Calculated properties

When the etch step (*Si)2(*SiF)SiF + H2O(g) → (*Si)2SiF(OH) + *SiHF (H2O breaking the Si-Si dimer bond) on F/Si(100)-(2×1) with F-Si-Si-F dimers (in-plane cell area of 1.18 nm²) is calculated with r²SCAN+rVV10, the length of the new Si-O bond in the product is 1.63 Å and the length of the new Si-H bond in the product is 1.47 Å.

When the reaction O-H* + SiMe3(NEt2) → O-SiMe3* + HNEt2 (SiMe3(NEt2) = (diethylamino)trimethylsilane) on methylated a-SiO$_2$ slab modeling SiOCH, bearing 2.8 Si-CH$_3$ groups and 1.4 OH groups per nm² (supercell area of 1.45 nm²) is calculated with r²SCAN+rVV10 (remark: one patch of a glass that a learned potential made; the slab may have a lower form), the length of the new Si-O bond in the product is 1.65 Å.